DFT results

diamond-cubic Ge (space group Fd-3m), interstitial O, at the measured lattice, charge 0
functional: r²SCAN
remark: such values missed their lab check; one k-point can split like atoms by about 0.3 eV
initial-state Ge 2p BE shift vs. the perfect crystal (avg. of 2 atoms, 1.8 Å from defect center): -0.24 eV
initial-state Ge 2p BE shift vs. the perfect crystal (avg. of 2 atoms, 2.9 Å from defect center): -0.19 eV
initial-state Ge 2p BE shift vs. the perfect crystal (avg. of 2 atoms, 3.3 Å from defect center): -0.15 eV
initial-state Ge 2p BE shift vs. the perfect crystal (avg. of 2 atoms, 3.5 Å from defect center): 0.04 eV
initial-state Ge 2p BE shift vs. the perfect crystal (avg. of 2 atoms, 3.6 Å from defect center): -0.06 eV
initial-state Ge 2p BE shift vs. the perfect crystal (avg. of 4 atoms, 3.9 Å from defect center): 0.04 eV

zinc-blende SiGe, Cd atom occupying a Si lattice site, ordered alloy, charge state -2
functional: r²SCAN
remark: such values missed their lab check; one k-point can split like atoms by about 0.3 eV
initial-state Ge 2p BE shift vs. the perfect crystal (avg. of 4 atoms, 2.5 Å from defect center): -1.24 eV